[r2SCAN+rVV10] Sc5GeTe5 in C2/m: bulk modulus = 60 GPa